DFT results

| Compound | Symmetry | Case | Theory | Remark | Result |
|---|---|---|---|---|---|
| tetragonal Au1 Hf8 Ru3 | P4/mmm, #123 | - | GGA-PBEsol | - | density of states within about 0.4 eV of the Fermi level 0.842 states/eV per atom; shear modulus (Hill average) 76.45 GPa; Young's modulus (Hill average) 197.4 GPa; elastic constant C11 286.6 GPa; elastic constant C13 113.3 GPa; elastic constant C33 216.0 GPa |
| orthorhombic Nb1 Ta1 W2 | Pmmm, #47 | (001) in-plane biaxial strain of -1.5% | r²SCAN | - | lattice constant a 3.180 Å; lattice constant b 4.480 Å; lattice constant c 4.661 Å; density 16.04 g/cm³; mean distance to the nearest neighbour 2.747 Å; shortest distance from W to its first shell of neighbours 2.747 Å |
| tetragonal Cd1 Mo1 Zr2 | P4/mmm, #123 | - | TM | - | density of states within about 0.2 eV of the Fermi level 0.863 states/eV per atom |
| Mg5Se4Te | I4/m | - | HSE06 | - | formation energy -1.29 eV per atom |
| tetragonal Ba5 Se4 Te1 | I4/m, #87 | - | r²SCAN | - | hole mass (harmonic mean over directions) 0.518 m_e; shear modulus (Hill average) 21.64 GPa; Young's modulus (Hill average) 54.38 GPa; elastic constant C11 77.26 GPa; elastic constant C12 20.77 GPa |
| cubic Ni1 Zr3 | Pm-3n, #223 | - | r²SCAN | - | density of states within about 0.2 eV of the Fermi level 1.204 states/eV per atom; elastic constant C11 169.2 GPa; elastic constant C12 84.70 GPa; elastic constant C44 -17.40 GPa |
| tetragonal Bi4 Br2 Ca1 O6 | I4/mmm, #139 | - | r2SCAN+D3(BJ) | - | elastic constant C33 34.39 GPa; elastic constant C44 23.89 GPa; Poisson's ratio (Hill average) 0.230 |
| BaLi2O2 | I41/amd | - | WC | - | volume 15.8 Å³ per atom |
| orthorhombic Ni1 Pd3 | Cmmm, #65 | lattice parameters set to PtPd3 values | WC | - | net magnetic moment 0.41 μB per atom |
| trigonal Hg1 Mg5 S4 Te2 | P3m1, #156 | - | CAM-B3LYP | - | calculated band gap 3.98 eV |
| orthorhombic Ag4 Ca1 Mg2 Sr1 | Pmm2, #25 | (010) in-plane biaxial strain of -1.2% | PET-MAD-S 1.6 (machine-learned potential) | - | energy relative to the unstrained cell 1.429 meV/atom; mean in-plane stress, positive in tension -0.755 GPa |
| tetragonal Al1 Au2 B1 Se4 | I-4, #82 | - | PET-OMAD-S+D3(BJ) (machine-learned potential) | without LO-TO splitting | highest zone-center phonon frequency 555 cm⁻¹ |
| tetragonal Fe1 Ga2 Mn1 Ni4 | P4/mmm, #123 | uniaxial strain ∥ [001]: +3% | HISS | doubtful: it relaxed to a cell whose proportions differ from the given one's by over 8% | volume 12.2 Å³ per atom |
| trigonal Hf1 Se6 Sn1 Ta1 | P3m1, #156 | - | rev-vdW-DF2 | - | volume 24.3 Å³ per atom |
| tetragonal Bi1 Cu1 Fe1 | P4/nmm, #129 | - | GGA-PBEsol | - | volume 16.8 Å³ per atom |
| tetragonal C2 La2 Mn1 | I4/mmm, #139 | - | MACE-MPA-0 (machine-learned potential) | - | formation energy -0.07 eV per atom |